We ran r²SCAN on B substituting for Si at the Σ3 (112)[1-10] symmetric tilt grain boundary in diamond-cubic Si (substituting on the most compressed Si site, charge 0, one solute atom per 1.45 nm²) (remark: not checked against measurements; its zero is rough, as the thin grains aren't like the bulk; a carrier is delocalized, so it depends on the cell's size) and found that its dopant or impurity segregation energy, bulk Si substitutional site as zero (negative if trapped) is -0.21 eV.